Simulation summary

| Compound | Space group | System | Method | Remark | Result | experimental value |
|---|---|---|---|---|---|---|
| Sn3GeSi6 | Cm, monoclinic | P(Si) defect (site 3 of 6), 1 of 18 replaced | r2SCAN+D3(BJ) | - | substitution energy E_sub 0.5 eV | - |
| Ni5Al(10-10) surface | P-62m, hexagonal | t_film = 3.7 Å | DFT-r2SCAN | - | mean distance to the closest neighbouring atom 2.356 angstrom; film thickness (nucleus to nucleus) 2.325 angstrom; separation of the closest pair of atoms 2.314 angstrom | - |
| ScZnIn(11-20) surface | P6_3mc, hexagonal | t_film = 6.7 Å | DFT-PBEsol | - | surface energy 1.4 J m-2 | - |
| Ti2IrPtCu2Al2 | P-4m2, tetragonal | Si(Al) defect, 1 of 8 replaced | DFT-PBEsol | - | density of states within about 0.4 eV of the Fermi energy 0.499 states/eV per atom | - |
| TiAl | R-3m | - | DFT (LDA) | - | theoretical E_gap 0.0 eV | TiAl (phase not stated): band gap 0 eV (metallic, no gap) |
| hafnium tritelluride | P2_1/m, monoclinic | Ta(Hf) defect, 1 of 8 replaced | rVV10 | - | substitution energy E_sub 1.4 eV | - |
| RuRh5Pd2 | I4/mmm, tetragonal | Pd(Rh)^× defect (next to 4 Pd, 6 Rh and 2 Ru), 32-atom simulation cell, with respect to the elemental phases | DFT-r2SCAN | - | formation energy E_f 0.1 eV | - |
| Ta4Ru2NiPdSn4 | I-4 | - | MACE-MPA-0 (machine-learned potential) | - | B0 179 GPa | - |
| Hf2PdSi2 | Immm | As substituting for Si, 1 in 16 | DFT-PBEsol | - | density of states within about 0.4 eV of the Fermi energy 0.515 states/eV per atom | - |
| SnGe4S2Te3 | R3m, rhombohedral | - | DFT-r2SCAN | - | theoretical smallest valence-to-conduction band gap at the same k-point 0.766 eV | - |
| Ag5Ga4(110) surface | I4/mmm, tetragonal | t_film = 14.0 Å | DFT-HSE06 | doubtful: it includes the strain energy of another functional's geometry | surface energy 0.5 J m-2 | - |
| HfZrCN(11-20) surface | P3m1, trigonal | t_film = 8.0 Å | AM05 | - | theoretical E_gap 0.0 eV | - |
| KUF6(11-20) surface | R-3, rhombohedral | t_film = 3.8 Å | LDA+U | - | largest local magnetic moment (spin contribution) 0.838 μB | - |
| Ni8Sb | I4/mmm, tetragonal | - | PBEsol+SOC | - | magnetic moment per atom 0.2 μB per atom | - |
| In2Ga6N7Sb | Pm, monoclinic | Ga(In)^× defect (2-fold site), 32-atom simulation cell, with respect to the elemental phases | DFT-PBEsol | - | formation energy E_f -0.2 eV | - |
| CsRbNb2N4 | F-43m, cubic | - | BEEF-vdW | - | effective mass of electrons 0.36 m₀ | - |